Computed values

Within WC, B2NSb (P3m1) is found to have a density of states within about 0.2 eV of the Fermi level of 0.238 states/eV per atom and a mean Fermi velocity of 4.411 10⁵ m/s.

Within r2SCAN, orthorhombic CdPt2Sr2 (Immm, orthorhombic) (+2.25% shear strain between [100] and [010]) is found to have a density of states within about 0.2 eV of the Fermi level of 0.421 states/eV per atom, an energy relative to the unstrained cell of 1.416 meV/atom and a shear stress of 0.815 GPa.

orthorhombic TaScMg2 (Pmm2, orthorhombic) (+2.4% biaxial strain in the (001) plane) was studied in PBE, where its density of states within about 0.2 eV of the Fermi level equals 0.911 states/eV per atom.

Within rSCAN, tetragonal Mo4W2NbHf (P4/mmm, tetragonal) is found to have a density of states within about 0.2 eV of the Fermi level of 0.565 states/eV per atom.

Within LAK, orthorhombic Pb2Si (Imm2, orthorhombic) (at 4 GPa) is found to have a density of states within about 0.2 eV of the Fermi level of 0.117 states/eV per atom.

CuZr (Pm-3m) (-0.5% uniaxial strain along [110]) was studied in PBE, where its density of states within about 0.2 eV of the Fermi level equals 1.329 states/eV per atom and its mean Fermi velocity equals 3.047 10⁵ m/s.

Within PBE, WReO6 (P4/mmm) (+2.4% shear strain between [001] and [100]) is found to have a density of states within about 0.2 eV of the Fermi level of 0.172 states/eV per atom, an energy relative to the unstrained cell of 1.650 meV/atom and a shear stress of 1.589 GPa.

Within PBE, rhombohedral Al2CS (R-3m, rhombohedral) (+0.5% uniaxial strain along [1-100]) is found to have a density of states within about 0.2 eV of the Fermi level of 0.036 states/eV per atom, an energy relative to the unstrained cell of 0.292 meV/atom and a uniaxial stress, positive in tension of 1.604 GPa.

Within PBE+D3(BJ), trigonal CuSb2GaSe5 (P3m1, trigonal) is found to have a density of states within about 0.2 eV of the Fermi level of 0.202 states/eV per atom.

CsCl-type RuSi (Pm-3m, cubic) (+2% biaxial strain in the (001) plane) was studied in PBE+SOC (remark: doubtful), where its density of states within about 0.2 eV of the Fermi level equals 0.141 states/eV per atom.

rhombohedral Sn2NaAs2 (R-3m, rhombohedral) was studied in PBE, where its density of states within about 0.2 eV of the Fermi level equals 0.313 states/eV per atom.

Sr2TiTaO6 (P4/mmm) (+3% uniaxial strain along [100], other dimensions held) was studied in PBE, where its density of states within about 0.2 eV of the Fermi level equals 0.235 states/eV per atom, its energy relative to the unstrained cell equals 11.00 meV/atom and its uniaxial stress, positive in tension equals 8.943 GPa.

Within PBE, tetragonal Al2CuPt (P4mm, tetragonal) (on the lattice of NiCuAl2) is found to have a density of states within about 0.2 eV of the Fermi level of 0.243 states/eV per atom and a mean Fermi velocity of 8.281 10⁵ m/s.

orthorhombic Ti2Ni3PdSi2 (Pmm2, orthorhombic) was studied in PBEsol, where its density of states within about 0.2 eV of the Fermi level equals 0.547 states/eV per atom.

Within PBEsol, hexagonal Al3InC3 (P-6m2, hexagonal) (-0.75% uniaxial strain along [1-100]) is found to have a density of states within about 0.2 eV of the Fermi level of 0.274 states/eV per atom, an energy relative to the unstrained cell of 0.344 meV/atom and a uniaxial stress, positive in tension of -0.980 GPa.

Within r2SCAN, tetragonal Ga3Ge2 (P4/mbm, tetragonal) (remark: doubtful) is found to have a density of states within about 0.2 eV of the Fermi level of 0.379 states/eV per atom.